Calculated properties

CaLaMnSnO6 (P1) was studied in r2SCAN+U, where its modulus of the Mn atomic spin moment with SO coupling equals 3.35 μB and its total spin moment M_spin with spin–orbit coupling (SOC) equals 4.00 μB per formula unit.
Within DFT-r2SCAN, FrAgF₄ (Immm) is found to have an energy offset between the first and second valence bands of 0.10 eV.
Ta2Nb4Si5 (Ibam) was studied in DFT-r2SCAN, where its ε2 at 3 eV excluding the intraband (Drude) term equals 18 and its ε2 at 5 eV excluding the intraband (Drude) term equals 11.
Within DFT-r2SCAN, Pd₃Cu₂Sn (Cmmm) is found to have an ε2 at 3 eV excluding the intraband (Drude) term of 8.8 and an ε2 at 5 eV excluding the intraband (Drude) term of 5.8.
Within r2SCAN+rVV10, CsAlTe₂ (C2/c) is found to have a calculated smallest direct gap including spin–orbit coupling (SOC) of 2.63 eV.
Within DFT-r2SCAN, LaYMg₂Au₄ (R3̄m) is found to have an energy width ΔE of the hyperbolic window of 0.00 eV and a mean imaginary part of the interband dielectric function from 800 to 2500 nm of 25.
LaRhPtP (P4/nmm) was studied in DFT-r2SCAN, where its total DOS at the Fermi energy calculated with SOC equals 0.57 per eV per atom and its SOC-corrected cohesive energy equals 5.54 eV/atom.
Within DFT-r2SCAN, LaFeGe₃ (I4mm) is found to have a λ at the reflectance dip of 400 nm and a dip reflectance of 48 %.